DFT results

When ordered CdGe₀.₅Si₀.₅As₂ in I4̄ is calculated with r2SCAN+rVV10, the work of adhesion to Zn(0001) (r2SCAN+rVV10) is 0.76 J/m2 and the r2SCAN+rVV10 wetting ratio with Zn(0001) is 0.639. When BaTiO₃(110) [P4mm]/YScO₃(001) [Pnma] is calculated with r2SCAN+rVV10, the ideal work of separation (W_sep) is 2.72 J/m2, the smallest cross-interface atomic separation is 2.05 Å and the interfacial dipole is -0.246 eV.